DFT results

[r²SCAN] Si solute at the Σ13 (510)/[001] symmetrical tilt grain boundary of fcc Al, most stable interstitial site that displaces no host atom, one solute atom per 1.22 nm² (remark: this method missed its lab check): segregation energy ΔE_seg from a bulk Al substitutional site (negative if bound) = -0.30 eV